Q: What does HSE06 give for wurtzite magnesium telluride?
A: The calculated E_gap is 3.38 eV.
In the lab, it shows a band gap of 3.49 eV (β, wurtzite, direct).

Q: What does r2SCAN give for Co4ThNd (space group R3m, No. 160) (remark: 4f moments left out)?
A: The highest magnetic moment on any atom is 1.59 Bohr magnetons and the magnitude of the spin polarization at the Fermi level is 0.00 %.

Task: estimate the r2SCAN result for DySiO (space group R-3m, No. 166).
Answer: bulk modulus B_0 117 GPa

Q: What does r2SCAN give for Y2SrO (space group R-3m, No. 166)?
A: The formation energy per atom is -1.34 eV per atom.

Q: What does r²SCAN+rVV10 give for MgZr2 (space group R-3m)?
A: The formation energy per atom is 0.05 eV per atom.

Q: What does r²SCAN+U give for perovskite GaHoO3?
A: The formation energy per atom is -3.13 eV per atom.

Task: estimate the r²SCAN+rVV10 result for BiRh2Y5 (space group I4/mcm, No. 140).
Answer: degree of elongation of the equilibrium particle shape 1, flatness of the equilibrium crystal shape 1.3, dominant facet family's share of the equilibrium crystal shape (ECS) area 21 %, ⟨γ⟩_Wulff 1.15 J/m2, E_form (5 nm NP) -0.535 eV per atom and equilibrium crystal shape (ECS) sphericity Ψ 0.96

Task: estimate the G0W0 with spin-orbit coupling result for AlBiO3 (space group Pcca, No. 54).
Answer: calculated E_gap 3.85 eV

Task: estimate the r2SCAN result for Zr3Ru4In (space group Im-3m).
Answer: magnetic moment 0.00 Bohr magnetons per atom

Task: estimate the r2SCAN result for the neutral V(O) defect in russellite BWO (O-rich conditions).
Answer: energy of formation 3.85 eV

Q: What does r²SCAN+rVV10 give for a (1 0 2)-oriented surface of Cd4Te3Se (space group I-42m, No. 121)?
A: The surface energy is 0.39 J/m2.

Q: What does the study of doping limits (r²SCAN+rVV10, against HSE06's band edges) give for ZrGeTe3 (space group Pnma, No. 62)?
A: The n-type pinning energy below the CBM is -0.18 eV and the p-type doping limit above the VBM is -0.38 eV.

Q: What does r2SCAN give for NiSmSi3 (space group I4mm, No. 107) (remark: 4f moments left out)?
A: The magnetic moment is 0.00 Bohr magnetons per atom.

Task: estimate the r2SCAN result for a (1 0 0)-oriented surface of K2TeSe3 (space group P2_1/c, No. 14).
Answer: ΔE_ads of undissociated CH4 at the r²SCAN level -0.09 eV

Q: What does r²SCAN+rVV10 give for Sn24Ge7VTe32 (space group R3m, No. 160)?
A: The formation energy per atom is -0.22 eV per atom.

Task: estimate the r²SCAN+D4 result for AsS (space group Pbcn).
Answer: vacuum-level shift from one side of a freestanding layer to the other 0.00 eV

Task: estimate the r2SCAN result for Al2Sr2SiO7 (space group P2_1, No. 4).
Answer: crystallographic density D_x 3.79 g/cm^3, energy relative to competing phases -22 meV/atom and cohesive energy E_c 6.27 eV per atom

Q: What does r²SCAN+U give for vanadomalayaite (VCaSiO5)?
A: The bulk modulus B_0 is 141 GPa.

Q: What does r²SCAN+U give for Y4Mo4O11 (space group Pbam)?
A: The G is 61 GPa and the Young modulus is 159 GPa.

Q: What does r2SCAN give for NbPd15Se32 (space group P1)?
A: The magnetic moment is 0.00 Bohr magnetons per atom.

Q: What does r2SCAN give for AlCo2Fe2 (space group R-3m, No. 166)?
A: The highest magnetic moment on any atom is 2.93 Bohr magnetons, the magnetic polarization J is 1.61 T, the magnitude of the spin polarization at the Fermi level is 2 % and the energy gain of the FM state over the most stable alternative spin configuration is 114 meV per magnetic atom.

Task: estimate the r2SCAN result for a (1 1 0)-oriented surface of Ti8C3N2 (space group C2/m, No. 12).
Answer: work function Φ 3.27 eV

Q: What does r2SCAN give for Cu2NiLi (space group Cmmm, No. 65)?
A: The magnetic moment is 0.00 Bohr magnetons per atom.

Task: estimate the r2SCAN result for ZrMoAl (space group Amm2).
Answer: cell volume per atom 17.9 A^3/atom